| formula | symmetry | case | functional | remark | result |
|---|---|---|---|---|---|
| amorphous In-Zn oxide (In:Zn = 1:3) | - | O atom (neighbours Zn at 1.94 Å (which has 4 O), Zn at 1.96 Å (4 O), In at 2.10 Å (5 O), Zn at 2.15 Å (4 O)), defect-free, quenched sample 6, 1 eV broadening, energy scale calibrated to ZnO's measured peak | LAK with a full core hole on r²SCAN geometries | not checked against measurements; a learned potential made the glass | maximum cross-section σ_max of the 1st of 4 O K-edge absorption peaks 1.04 Mb; absolute height of the 2nd of 4 peaks in the oxygen K-edge absorption spectrum 0.89 Mb; oxygen K-edge X-ray absorption cross section at peak 3 of 4 0.48 Mb; absolute height of the 4th of 4 oxygen K-edge XAS peaks 0.37 Mb |
| W(110)/amorphous SiO2/W(110) with an excess of 1.8 O atoms nm⁻² | - | O atom (bonded to 1 Si at 1.64 Å and 2 W at 2.07 to 2.20 Å; 2.5 Å from the defect's centre; 1.6 Å into the amorphous SiO2 from the electrode's outer plane) at a W vacancy (in the electrode's outer plane) in a stack | PBEsol ΔSCF on r²SCAN geometries | atoms' shifts narrowly missed their lab check; one small model of the interface; the stack has a lower, rebuilt form | change in the same atom's O 1s binding energy on introducing the defect -0.41 eV; O 1s binding-energy shift excluding final-state screening, vs. the same atom with no defect -0.56 eV; final-state (screening) contribution to the O 1s binding energy shift relative to the same atom in the defect-free structure 0.15 eV |
| amorphous InGaZnO4 surface with 6.9 OH groups per nm² | - | band of the O-H stretch of hydrogen-bonded OH bonded to Ga and Hf (one mode per cell) at the reacting site after the step O-HfCl3* + H2O → O-HfCl2(OH)* + HCl (earlier: HfCl4 binds at O-H and loses Cl as HCl), cell covering 1.2 square nanometres | r²SCAN+rVV10 | such values missed their lab check in r2SCAN+rVV10; one small patch, and a learned potential made the glass; other bonds also changed, which the equation doesn't show; the product may have lower forms | harmonic frequency 3576 cm⁻¹; ν̃_harm with H replaced by ²H 2604 cm⁻¹ |
| amorphous SiO2 bearing 2.1 trimethylsiloxy (OSiMe3) groups and 2.1 OH groups per nm² | - | recoil ejection of Si(CH3)3 from the surface, recoil: 11.59 eV to whole Si(CH3)3, direction: outward normal, surface attachment: 1 Si-O bond, depth of group's Si below highest atom: 2.09 Å, cell: 1.45 nm², temperature: 0 K, one trajectory | r²SCAN molecular dynamics | a learned potential made the glass | outward normal displacement Δz of Si(CH3)3 at 10.3 fs 0.550 angstrom; outward normal displacement Δz of Si(CH3)3 at 20.8 fs 1.06 angstrom; outward normal displacement Δz of Si(CH3)3 at 31.3 fs 1.5 angstrom; outward normal displacement Δz of Si(CH3)3 at 44.8 fs 2 angstrom; outward normal displacement Δz of Si(CH3)3 at 61.3 fs 2.52 angstrom; outward normal displacement Δz of Si(CH3)3 at 80.8 fs 3.01 angstrom |
| Zr-on-Si substitution near the interface between an orthorhombic Hf0.5Zr0.5O2(100) overlayer and amorphous SiO2 | - | 1.1 Å deep in the a-SiO2 layer measured from interface 1, bonded to 4 O | hybrid DFT (HSE06) | one site in one model; involves a charge at which the stack's own anions bond to each other; this method missed its lab check; includes rebonding | ΔQ (+2/0) 12.3 amu^½ Å |
| F⁻-mediated splitting of Si(OSiH3)F2-OSiH3 (SiO2 model cluster) at its Si–O bond under aqueous conditions | - | cluster-continuum, 1 added explicit waters, etchant at 1 M, addition–elimination via an adduct | r²SCAN-D4/SMD//B3LYP-D4 | this method missed its lab check; the change with temperature is unreliable; with so few waters the barrier may be far off | log₁₀(k_TST/s⁻¹) per bond (80 °C, [etchant] = 1 M) 1.1 |
| the reaction Al(CH3CH(CH2)CH3)2* + ZrCpCl3* → Al(CH3CH(CH2)CH3)2Cl* + ZrCpCl2* on Al-terminated D023-ZrAl3(110) | - | - | r²SCAN+rVV10//rev-vdW-DF2 | this method puts whole depositions too far uphill | reaction energy at infinite separation of the adsorbed species -0.43 eV |
| aminated m-HfO2(001) with 3.8 bridging NH2/nm² and 3.8 bridging OH/nm² | - | surface N atom (bonded to 2 H and 2 Hf, and to Hf of the adsorbate; level with the adsorbate-free surface's top heavy atom) beside intact adsorbed Hf(NMe2)4, θ = 0.95 nm⁻² | r²SCAN on r²SCAN+rVV10 geometries | the surface is metastable, as it has a lower form; at best metastable, as a reacted form is lower | Bader charge on N in the ground state -1.47 e; Q_Bader of N (final state, incl. core-hole charge) -1.38 e |
| wurtzite GaN | P63mc | Ta on Ga's site, charge +1, spin 1/2, about Cs symmetry, nucleus: Ga with 4 N at 1.94 to 1.98 Å, 3.31 Å from the atom with the most spin | hybrid DFT (HSE06) | the isotropic part lacks core polarization | gallium-69 hyperfine parameter along the principal axis of weakest coupling 126 MHz; middle principal value of A(⁶⁹Ga) by magnitude 126 MHz; principal value of A(⁶⁹Ga) with the greatest magnitude 144 MHz |
| hydroxylated β-Ga2O3(010), with 5.8 terminal OH and 5.8 bridging OH per nm² | - | etch step *Ga + *OH + HCl(g) + H2O(g) → *Ga-Cl + H2O(g) + H2O(g) (HCl turning OH into H2O, with H2O as the proton's relay), 1.37 nm² cell | rev-vdW-DF2//r²SCAN+rVV10 | not checked against measurements; a better way to the gas may need less | ΔE for desorbing both volatile reaction products 1.81 eV |
| the reaction Ir(cyclo[C(CH2)CHCHCHCH])(cod)* → Ir(cod)* + cyclo[C(CH2)CHCHCHCH]* on Ir(100) | - | cod: 1,5-cyclooctadiene | RPBE//rev-vdW-DF2 | this method puts whole depositions too far uphill; an adsorbate's ring lies on the surface, and has nearly left its metal | reaction energy at infinite separation of the adsorbed species -1.69 eV |
| 4H-carborundum | - | B-F pair (B_C–F_i), 4H polytype, charge +1, Cs symmetry, atom: the defect's B, with 1 F and 3 Si as neighbours | DFT (r2SCAN) | - | highest local vibrational mode (LVM) frequency with only this atom allowed to move 827 cm⁻¹; Einstein wavenumber along the intermediate principal axis (all other atoms fixed) 782 cm⁻¹; Einstein-oscillator wavenumber ν̃_E for one atom vibrating along its axis of smallest force constant in an otherwise rigid lattice 545 cm⁻¹ |
| anatase (titanium(IV) oxide) | - | Fe at an interstitial site (Fe_i), lowest-energy structure on the migration pathway | hybrid DFT (HSE06) | not checked against measurements | relaxation volume at charge +3, Fermi level at the top of the valence band 12.1 Å^3; relaxation volume ΔV_rel of the +3 charge state, Fermi energy at the conduction band edge 11.4 Å^3 |
| one adsorbed Bi atom on an Ru(10-10) substrate | - | - | r²SCAN+rVV10 | this method missed its lab check on barriers; the slab's magnetism may be an artefact | activation energy for adatom hopping along the easiest direction 0.340 eV; ΔE_hop, second easiest direction 1.135 eV |
| amorphous In-Ga-Zn oxide (In:Ga:Zn = 10:1:1) | - | O atom (bonded to 3 In; 3.15 Å from the defect) at an O vacancy (charge +2; the missing O was bonded to 3 In and 1 Ga; nearest metals Ga at 2.0 Å, In at 2.3 Å, In at 2.4 Å, In at 2.9 Å and In at 3.5 Å) | HSE06 on r²SCAN geometries | such values missed their lab check; a learned potential made the glass; includes a lasting rearrangement of the glass | C_Q (e²qQ/h) of ¹⁷O 5.65 MHz |
| the reaction Si3H8* → SiH3SiH2* + SiH3* on Si-terminated tetragonal MoSi2(112) precovered with 1.8 C6H6 per nm² | - | 1.65 nm² cell | RPBE//rev-vdW-DF2 | not checked against measurements; an adsorbed state may be short-lived | reaction energy at infinite separation of the adsorbed species -0.72 eV |
| wurtzite beryllium monoxide | P63mc | substitutional Mg on the Be site (MgBe), q = -2 | r²SCAN + T-matrix | not checked against measurements; the defect's scattering is probably a little low; a charged defect's resonance can depend on the cell's size | lowest phonon resonance frequency (sharp or broad resonance) in the scattering phase shifts 3.5 THz |
| amorphous gallium-zinc oxide (1:2 Ga:Zn) | - | O atom (neighbours Ga at 1.84 Å (which has 4 O), Zn at 1.88 Å (4 O), Zn at 1.90 Å (4 O)), melt-quench model no. 5, without defects, 1 eV smearing, energy calibration from the experimental ZnO peak position | r²SCAN with a full core hole | such values missed their lab check; a learned potential made the glass | leading-edge position of the O K-edge XAS at σ_abs = 0.25 Mb 532.32 eV; O K-edge XAS centroid (528–548 eV) 538.61 eV; location of the 1st of 4 maxima in the O K-edge absorption cross-section 534.4 eV; absorption peak position E_peak at the O K edge (peak 2 of 4) 537.0 eV; O K-edge photoabsorption peak location (no. 3 of 4) 539.9 eV; E_peak (O K-edge XAS, peak 4 of 4) 546.4 eV |
| Mo3Al | Pm-3n | freestanding 1.42 nm thick membrane with (100) surface orientation, made, 11-layer slab, Al/Mo-terminated on both sides | PBEsol on rescaled r²SCAN geometries | this method missed its lab check on elements' work functions | work function Φ 4.71 eV |
| polar orthorhombic (Pca21) HfO2 with Sr on 6.25% of the cation sites and compensating vacancies on 3.12% of the O sites | - | (001) film at 0% biaxial strain, one quasi-random Hf30Sr2O62 cell, uniform polarization reversal through the tetragonal structure | HSE06 on r²SCAN+rVV10 geometries | not checked against measurements; the tetragonal structure is distorted | polarization switching barrier 66.5 meV per formula unit |
| calcium and hafnium co-doped GaN, hexagonal BN-like polymorph with planarity enforced, 16.7% and 16.7% of cation sites respectively | - | film constrained in plane to the (0001) net of the wurtzite phase, equibiaxial strain +2%, alloy modeled by one Ga32Ca8Hf8N48 SQS | DFT (r2SCAN) | not checked against measurements | lattice constant a 3.422 angstrom; cell length c 4.857 angstrom |
| β-Si3N4(0001) with 6.0 NH2 and 6.0 NH per nm² | - | etch step (*N)2SiF2 + HCl(g) + NH3(g) → (*N)SiClF2 + *NH + NH3(g) (HCl breaking the Si-N back bond, with NH3 as the proton's relay; once the site has reacted with 1 HF; the site also has a dative bond to *NH2), 1.50 nm² cell | r²SCAN+rVV10 | a proton is already shared or passed in the adsorbed state | ZPE correction to the coadsorption energy of both molecules before reaction 0.25 eV |
| t-HfO2 (101) slab in vacuum (P42/nmc, 6 cation layers) | - | indices referred to a 3.6 × 3.6 × 5.2 Å cell, clean surfaces, 2 Lu substituting for Hf and 1 O vacancy per 45 Å² surface cell, dopants in the second cation layer from the surface | PBEsol on r²SCAN+rVV10 geometries | the same calculation in r2SCAN+rVV10 missed its lab check; the doped film is only metastable; includes the doped film's leaving its phase with the dopants in the middle | Lu segregation energy relative to the film centre, negative when favourable -0.112 eV per Lu |
| La2Hf2O7 (amorphous) | - | reaction Hf-O + H2 → Hf-H + H-O of one molecule with one Hf-O bond, attack on Hf with 6 O ligands, at one bond of length 1.98 Å selected for a low TS, leaving O attached to 1 Hf and 2 La at 106° and 128° relative to the bond | r²SCAN on r²SCAN+rVV10 geometries | barely checked against measurements; a learned potential made the glass; other bonds change too; probably about 0.2 eV too low, to judge by coupled cluster on molecules; the search is unsure in glasses with a metal; the attacked bond doesn't fully break | E_act with respect to the molecule's most favorable state next to the bond 0.69 eV |
| non-crystalline ZrO2 layer over a non-crystalline Al2O3 underlayer | - | Al atom (bonded to 4 O at 1.75 to 1.77 Å; 2.2 Å from the defect's centre; 3.2 Å into the amorphous Al2O3 from the interface) at an O vacancy (charge +2; 1.1 Å into the amorphous Al2O3 from the interface) in a stack | PBEsol ΔSCF on HSE06 geometries | atoms' shifts narrowly missed their lab check; one small model of the interface; the frozen core made Al's shifts 12% off in test molecules | change in the same atom's Al 2p binding energy on introducing the defect 0.85 eV; Al 2p binding-energy shift excluding final-state screening, vs. the same atom with no defect 0.75 eV; final-state (screening) contribution to the Al 2p binding energy shift relative to the same atom in the defect-free structure 0.10 eV |
| amorphous In-Ga-Zn oxide (In:Ga:Zn = 2:3:1) | - | O atom (bonded to 3 In; 3.32 Å from the defect) at interstitial H (charge -1; as H on metal; nearest metals In at 1.9 Å, In at 1.9 Å, In at 2.8 Å, Ga at 3.0 Å and Ga at 3.1 Å) | DFT (r2SCAN) | such values missed their lab check; a learned potential made the glass; usually not the lowest form at this charge; includes a lasting rearrangement of the glass | C_Q (e²qQ/h) of ¹⁷O 5.00 MHz; EFG tensor asymmetry 0.41 |
| bixbyite In2O3 | Ia-3 | Hf on In's site next to interstitial F, charge +1, spin 1/2, on the In site with 6 O at a mean 2.19 Å, about C1 symmetry, nucleus: F with 1 Hf at 2.07 Å, 1 In at 2.17 Å and 1 O at 2.23 Å, part of the defect, 2.23 Å from the atom with the most spin | PBEsol on HSE06 geometries | a lower, rearranged state exists | local spin population from Voronoi analysis 0.088 electrons |
| amorphous indium-gallium oxide (1:2 In:Ga) | - | In atom (bonded to 6 O; 3.13 Å from the defect) at interstitial H (charge -1; as a hydroxyl; nearest metals Ga at 2.5 Å, Ga at 2.6 Å, In at 2.9 Å, In at 3.1 Å and Ga at 3.3 Å) | HSE06 on r²SCAN geometries | such values missed their lab check, which had only other elements; a learned potential made the glass; it may ionize in a larger cell; metals trap two of the electrons, and in HSE06 such forms are almost never as stable as charge +1 | C_Q (e²qQ/h) of ¹¹⁵In 240 MHz |
| hexagonal lanthanum sesquioxide | - | Ge-O pair (Ge_La–O_i), lowest formation energy configuration for each q | hybrid DFT (HSE06) | the pair may not be bound; not checked against measurements | ε(1−/1+) − Ev 1.69 eV; pressure coefficient of the (+1/-1) transition level relative to the valence band maximum 25 meV/GPa; rate of change with pressure of EC − ET for the (+1/-1) level -20 meV/GPa |
| amorphous gallium-zinc oxide (2:1 Ga:Zn) | - | Ga atom (bonded to 5 O; 3.67 Å from the defect) at an O vacancy (charge +2; the missing O was bonded to 2 Ga and 1 Zn; nearest metals Ga at 2.0 Å, Ga at 2.3 Å, Zn at 2.5 Å, Ga at 3.1 Å and Ga at 3.4 Å) | LAK on r²SCAN geometries | such values missed their lab check; a learned potential made the glass; includes a lasting rearrangement of the glass | ⁷¹Ga NMR quadrupolar coupling parameter C_Q -11.1 MHz |
| wurtzite AlN | P63mc | Hf on Al's site next to Ti on Al's site, charge -1, spin 3/2, about C1 symmetry, nucleus: Ti with 4 N at 2.07 to 2.18 Å, part of the defect and with the most spin | PBEsol on HSE06 geometries | transition-metal guests' couplings missed their lab check; the ground state is unsure; the orbital term is left out, and may be large | ⁴⁷Ti anisotropic hyperfine coupling b (A∥ = a + 2b) -3.72 MHz |
| N2 adsorbed on Si(111), with one CH3 on each top Si atom | - | coverage 0.87 per nm², intact | ωB97M-V//r²SCAN+rVV10 | not checked against measurements | E_ads (negative for stable adsorption) -0.09 eV |